[r2SCAN+D3(BJ)] CH2ClI (Pna21, orthorhombic): harmonic mean of the directional hole effective masses = 2.706 m0